At the r2SCAN level, the (001) surface of Y2HfS5 [Pnma] shows a specific surface energy of 0.52 J/m^2.
At the r2SCAN level, CsAl₂Ti₂F₁₅ [R3̄c] shows a formation energy from the elements of -3.71 eV atom⁻¹.
According to r2SCAN, Mg₈Ga₁₁Sn₈As₂₇ [I4̄] has a formation energy from the elements of -0.39 eV atom⁻¹.
At the r2SCAN level, NaLi₂Mg₂Hf₄B₁₀ [P3m1] shows a V/N of 12.7 Å^3/atom.
According to HSE06, AgAlSiO₄ [R3c] has a V/N of 18.2 Å^3/atom.
According to HSE06, Pb₂ZnTeF₄ [Pmn2₁] has a calculated band-gap energy of 2.77 eV.
According to r2SCAN, DyCuO₂ [P6₃/mmc] has a formation energy from the elements of -2.61 eV atom⁻¹.
According to RPBE, a (0001)-oriented surface of Pd₂Pt₄Te₁₁ [P3̄m1] (slab: large) has a RPBE adsorption energy of H of 0.01 eV, an E_ads of OOH (RPBE) of 4.22 eV and a H adsorption energy minus OOH adsorption energy (RPBE) of -4.21 eV.
At the r2SCAN+rVV10 level, a (0 0 1)-oriented surface of Ca₄AgAsSe₂ [I4/mmm] shows a specific surface energy of 0.56 J/m^2.
According to r2SCANh, Cu₁₅RhB₁₆Se₁₆S₁₆ [P1] has a largest site-resolved magnetic moment of 1.15 μ_B and a μ_0M of 0.02 T.
At the r2SCAN+rVV10 level, the (011) surface of Ir2Te3Se3 [Fdd2] (remark: may be polar) shows a specific surface energy of 0.83 J/m^2.
At the r2SCAN+rVV10 level, Cr₂ZrTe₄ [P2₁/m] shows a largest site-resolved magnetic moment of 3.62 μ_B, a μ_0M of 0.00 T, a modulus of the electron spin polarization P(E_F) of 0.00 % and a FM stabilisation energy against the most favourable competing order of -5 meV per magnetic atom.
According to r2SCAN, BaAgAsS₃ [P2₁3] has a bulk modulus B_0 of 18 GPa.
At the r2SCAN level, Eu₂B₂O₅ [P2₁/c] shows a bulk modulus B_0 of 81 GPa.
At the r2SCAN+U level, Al7TiMo8O24 [Pm] (remark: the magnetic order is undecided) shows a total magnetic moment per atom of 0.03 μB per atom.
At the HSE06 level, Zn₃Ge₅Re₄O₆N₁₀ [R3m] shows a bulk modulus calculated with the HSE06 hybrid functional of 258 GPa, a modulus of rigidity from HSE06 of 132 GPa and an elastic modulus E at the HSE06 level of 337 GPa.
At the r2SCAN level, Sc₁₀MgZr₅Ru₁₀Ag₉ [I4] shows a modulus of rigidity (G) of 60 GPa and a Young's modulus of 156 GPa.
According to r2SCAN, a (0 0 1)-oriented surface of Zr₃Zn₂Si₃ [Pmma] (remark: on (001), next to Zn) has a r2SCAN activation energy for H₂ dissociation from the gas phase of 0.66 eV, a r2SCAN transition-state energy for H₂ dissociation of 0.66 eV and a dissociative chemisorption energy of H₂ with fragments on neighbouring sites at the r²SCAN level of -0.49 eV.
At the r2SCAN level, LaV3O9 [P21/m] shows a formation energy from the elements of -2.84 eV atom⁻¹.
At the PBEsol level, Mg₅Ta₄O₁₅ [P1] shows a calculated smallest direct band-gap energy E_g,dir of 3.92 eV.
At the r2SCAN+rVV10 level, RbPt₂IrSe₆ [P6₃/mcm] shows a modulus of rigidity (G) of 17 GPa and a Young's modulus of 43 GPa.
According to r2SCAN, potassium digermanate (K₂Ge₂O₅) [P2₁/c] has a bulk modulus B_0 of 36 GPa.
At the r2SCAN level, LuAg₃O₆ [P3₁21] shows a modulus of rigidity (G) of 43 GPa and a Young's modulus of 114 GPa.
According to r2SCAN+U, Ac₂FeAlO₆ [Fm3̄m] has a V/N of 12.1 Å^3/atom.